Calculated properties

Formula & Symmetry & System & Functional & Remark & Result \\
\hline
Cu$_2$La$_2$SnZn & Pc & - & PET-OMat-S (machine-learned potential) & without LO-TO splitting & highest Γ-point phonon frequency 213 cm^-1 \\
GaTe & - & ultrathin sheet & DFT (LDA) & - & ionization potential 5.5 eV \\
AlN$_6$Sc$_3$Y$_2$ & Cm & - & DFT (r2SCAN) & - & calculated lowest direct band-gap energy E$_{dir}$ 0.905 eV \\
SnMoO4 & Cmmm & - & MACE-MPA-0 (machine-learned potential) & - & lowest ω$_{opt}$(Γ) (< 0 if imaginary) 59.76 cm^-1 \\
Mo5RuAl2 & P-4m2 & +1.6% biaxial strain in the (110) plane & SCAN & doubtful & mean density of states in a window of roughly ±0.2 eV centred on E$_F$ 0.570 states/eV per atom \\
InSeTeTl & Ima2 & ε$_{biax}$ = +2% in the (010) plane, all other strains zero & DFT-PBE & - & hole eff. mass (directional harmonic avg.) 0.374 m_e; strain-induced change in total energy 4.300 meV per atom; direction-averaged in-plane stress σ$_{ip}$ (positive for tension) 0.989 GPa \\
WAl3 & I4/mmm & - & RPBE & - & atomic volume 15 A^3/atom \\
Al3V3P8 & R3 & - & DFT-PBEsol & - & calculated bandgap 0.0 eV \\
CuNiRu & P3m1 & - & SevenNet-0 (machine-learned potential) & without LO-TO splitting & highest Γ-point phonon frequency 260 cm^-1 \\
RuTi & Pm-3m & in the unit cell of RuAl & SCAN & - & mean density of states in a window of roughly ±0.2 eV centred on E$_F$ 0.215 states/eV per atom; average v$_F$ 8.332 10⁵ m/s \\
Cd3HgSTe3 & Pmm2 & on the lattice of Zn3HgSTe3 & DFT-PBEsol & - & mean distance to the closest neighbouring atom 2.538 Å; mean distance d$_{avg}$ of the 4 nearest atoms from the Cd site 2.620 Å \\
Ga$_4$S$_3$Se$_5$Tl$_4$ & P3m1 & (0001) in-plane biaxial strain of -1% & PET-MAD-S 1.6+D3(BJ) (machine-learned potential) & - & strain-induced change in total energy 1.520 meV per atom; direction-averaged in-plane stress σ$_{ip}$ (positive for tension) -0.939 GPa \\
Sr2TiRuO6 & P4/mmm & -1.2% biaxial strain in the (100) plane & DFT (r2SCAN) & - & mean density of states in a window of roughly ±0.2 eV centred on E$_F$ 0.140 states/eV per atom; spin polarization near the Fermi level -85.49 %; largest local spin magnetic moment μ$_{spin}$ 1.422 μB; strain-induced change in total energy 4.834 meV per atom; direction-averaged in-plane stress σ$_{ip}$ (positive for tension) -5.244 GPa \\
Al$_2$NiPt & Pmn2$_1$ & under uniaxial strain of -1.5% in the [010] direction & PET-MAD-S 1.6 (machine-learned potential) & - & strain-induced change in total energy 1.090 meV per atom; σ$_{uniaxial}$ (tensile > 0) -1.746 GPa \\
HfO$_9$Sn$_3$Zr$_2$ & Cmmm & - & DFT-PBE & - & hole eff. mass (directional harmonic avg.) 0.404 m_e \\
AuKLi$_2$O$_2$ & Ama2 & - & MACE-MPA-0 (machine-learned potential) & - & incompressibility 27 GPa \\